formula  system  functional  remark  result
CH2CC adsorbed on Al-terminated RuAl(100)  -  r2SCAN+rVV10//rev-vdW-DF2  the same calculation in rev-vdW-DF2 missed its lab check  ΔE_form (ref. CH4(g) and H2(g)) 4.90 eV
HCOO on CH2CHCH2/Rh(111) at a precoverage of 3.0 CH2CHCH2/nm²  A = 1.01 nm²  rev-vdW-DF2  this method missed its lab check on clean surfaces  E_form (ref. H2O(g), CH4(g), H2(g)) 1.06 eV; ΔE_ads relative to the clean surface (positive = weaker adsorption) -0.07 eV
Ru(cyclo[C(CH2)CHCHCHCH])(MeCp) adsorbed on Ru(0001)  -  optB88-vdW//rev-vdW-DF2  the same calculation in rev-vdW-DF2 missed its lab check  formation energy (reference species: Ru(s), CH4(g), H2(g)) 10.37 eV
(O2)_i in a-GaZnO (Ga:Zn = 1:2)  relative to O2 gas with E_F at the conduction band minimum, for a void-adjacent site whose q = 0 configuration is triplet O2 with neither O metal-bound  DD-PBE0  a learned potential made the glass; not checked against measurements, and a related check on crystals missed; without dispersion; one site in one model  formation energy in charge state 0 0.18 eV; formation energy in charge state -1 -0.94 eV